Simulation summary

r²SCAN-D4//ωB97X-D3(BJ) gives the appearance of Mg⁺ from gas-phase MgF under electron impact (co-products: F + 2 e⁻) (remark: not checked against measurements) a thermodynamic energy threshold E_thr at 0 K of 12.09 eV.

PBE0-D3(BJ)//ωB97X-D3(BJ) predicts that e + ZrClBr3 → Br + ZrClBr2+ + 2e (dissociative ionization, gas phase) (remark: not checked against measurements) has a thermodynamic energy threshold E_thr at 0 K of 11.88 eV.

ωB97M-V//ωB97X-D3(BJ) predicts that the gas-phase dissociative ionization e⁻ + Zr(OtBu)4 → Zr(OtBu)3⁺ + OtBu + 2 e⁻ (remark: not checked against measurements) has a thermodynamic energy threshold E_thr at 0 K of 10.59 eV.

PBE0-D3(BJ)//ωB97X-D3(BJ) predicts that the gas-phase dissociative ionization e⁻ + 1-C6H12 → CH3CH2CHCH2CHCH2⁺ + H + 2 e⁻ (parent molecule: 1-hexene) has a thermodynamic energy threshold E_thr at 0 K of 10.70 eV.